DFT results

[ωB97X-D3(BJ)] the gas-phase abstraction MoH2Cp2 + F → MoHCp2 + HF: Hirshfeld charge q(Mo) in the first product = 0.36 e, d(F–H) of the new bond in the second product = 0.93 Å, Mayer bond order between the newly bonded F and H atoms in the second product = 0.97, charge on the fluorine centre in the second product by Hirshfeld partitioning = -0.22 e